DFT results

Task: estimate the r²SCAN result for palladium incorporated on the silicon sublattice (Pd$_{\mathrm{Si}}$) in zircon-type ZrSiO$_{4}$.
Answer: distance from the Pd atom to its nearest neighbour, O (charge -4) 1.99 Å and displacement of the Pd atom from the lattice site (charge -4) 0.87 Å

Task: estimate the DD-RSH-CAM result for palladium in an interstitial position (Pd$_{\mathrm{i}}$) in MgZnO$_{2}$ (space group Pmc2$_{1}$, No. 26) (alloy with an ordered atomic arrangement).
Answer: distance from the Pd atom to its nearest neighbour, O (charge +4) 1.95 Å, distance from the Pd atom to its nearest neighbour, O (charge +3) 1.99 Å, distance from the Pd atom to its nearest neighbour, O (charge +2) 2.12 Å, distance from the Pd atom to its nearest neighbour, O (charge +1) 2.02 Å and distance from the Pd atom to its nearest neighbour, O (charge 0) 2.01 Å

Task: estimate the DD-RSH-CAM result for palladium incorporated on the zirconium sublattice (Pd$_{\mathrm{Zr}}$) in HZO (space group Cmmm, No. 65).
Answer: distance from the Pd atom to its nearest neighbour, O (charge 0) 2.01 Å, displacement of the Pd atom from the lattice site (charge 0) 0.00 Å, distance from the Pd atom to its nearest neighbour, O (charge -1) 2.02 Å, displacement of the Pd atom from the lattice site (charge -1) 0.00 Å, distance from the Pd atom to its nearest neighbour, O (charge -2) 2.20 Å and displacement of the Pd atom from the lattice site (charge -2) 0.00 Å